DFT results

| Compound | Space group | System | Theory | Remark | Static dielectric constant |
|---|---|---|---|---|---|
| Ca4Bi2O | I4/mmm | +4.5% shear strain between [100] and [001] | DFT (PBEsol) | doubtful | 34.0 |
| triclinic Bi5SbWO12 | P1 | - | DFT (r2SCAN) | - | 40.7 |
| trigonal LaPbSbO6 | P312 | +2% biaxial strain in the (11-20) plane | DFT (PBEsol) | - | 17.0 |
| Cu2CdHfSe2Te2 | Fmm2 | +1% biaxial strain in the (001) plane, other dimensions held | DFT (PBEsol) | doubtful | 13.8 |
| tetragonal LiBiOSe | P4/nmm | -2.25% biaxial strain in the (001) plane | r2SCAN+D3(BJ) | - | 44.9 |
| K2SrSnTe4 | I-42m | +0.75% uniaxial strain along [100] | DFT (r2SCAN) | - | 10.4 |
| orthorhombic Rb3AuCl2 | Immm | - | DFT (PBEsol) | - | 5.9 |
| orthorhombic LaInS3 | Pnma | - | DFT (PBEsol) | - | 24.5 |
| triclinic SrCu2SiS3Se | P1 | +0.8% biaxial strain in the (001) plane | DFT (PBEsol) | - | 12.7 |
| Ga2AlP2As | Cm | +1.6% uniaxial strain along [100], other dimensions held | DFT (PBEsol) | doubtful | 12.9 |
| BaSr3S4 | Cmmm | - | DFT (PBEsol) | - | 12.5 |
| tetragonal BaZrN2 | P4/nmm | at 4 GPa | DFT (r2SCAN) | - | 26.6 |